First-principles data

wurtzite BeO (P63mc), F on O's site next to a vacancy of O, in the lowest form on its migration path by PBEsol (remark: a rival form or path lies close; not checked against measurements) → lowest principal value of the defect elastic dipole, q = +1, Fermi energy at the valence-band maximum (expansion positive) -2.9 eV, intermediate principal component of the defect elastic dipole in charge state +1, Fermi energy at the valence-band maximum, positive for a defect that expands the host -2.0 eV, maximum eigenvalue of the elastic dipole tensor Pij for q = +1 and EF = E_VBM (positive = expansive) 5.3 eV
w-AlN, Ti–H complex (Ti_{Al}–H_{i}), charge -2, spin 1, about Cs symmetry, nucleus: Ti with 1 H at 1.76 Å and 4 N at 2.11 to 2.19 Å, part of the defect and with the most spin by r2SCAN on HSE06 geometries (remark: not checked against measurements) → ⁴⁷Ti quadrupolar coupling constant -35.5 MHz
elementary step SiH2F* → SiH2* + F* at the Co/Si-terminated (110) surface of CoSi2 by rev-vdW-DF2 (remark: this method missed its lab check) → Ea from the adsorbed reactant 0.79 eV
the first intermediate in the aqueous cleavage of the Ti-N bond of TiF3-NHTi(OH)3 (a cluster model of the oxidised surface of a nitride of Ti) by HF with H3O⁺, 3 further explicit waters, etchant at 1 mol/L, its parts already together, a path on which the metal first binds the new group; at this point: with the bond whole and a new group other than water on the metal by ωB97M-V/SMD//B3LYP-D4 → WBI(Ti–N_leaving) 0.44, intrinsic atomic orbital (IAO) charge on the Ti center 1.60 e, intrinsic atomic orbital (IAO) charge of the departing nitrogen -0.92 e, Wiberg bond order of the new Ti–O bond 1.12